First-principles data

r²SCAN+rVV10 gives a slab model of the tetragonal Hf0.5Zr0.5O2 (001) surface (P42/nmc, free-standing, 2 cation layers) (orientation given in the axes of a 3.6 × 3.6 × 5.2 Å cell, Hf planes alternating with Zr planes, 2 H2O per surface, in-plane cell area 26 Å²) (remark: not checked against measurements; the film left that phase as it relaxed, and what it became depends on the search) a mean cation Bader charge QB in cation layer 1 from the surface, averaged over the upper and lower faces of 2.70 e. r²SCAN+rVV10 predicts that a slab model of the tetragonal HfO2 (101) surface (P42/nmc, free-standing, 5 cation layers) (indexing cell: 3.6 × 3.6 × 5.2 Å, adsorbate: O (as peroxide), coverage per face: 4 O per 45 Å² cell) (remark: not checked against measurements; the film left that phase as it relaxed, and what it became depends on the search) has an avg. cation Bader charge, cation layer no. 1 from higher-vacuum-level surface of 2.63 e, an avg. cation Bader charge, cation layer no. 2 from higher-vacuum-level surface of 2.67 e, an avg. cation Bader charge, cation layer no. 3 from higher-vacuum-level surface of 2.67 e, an avg. cation Bader charge, cation layer no. 4 from higher-vacuum-level surface of 2.66 e and an avg. cation Bader charge, cation layer no. 5 from higher-vacuum-level surface of 2.64 e.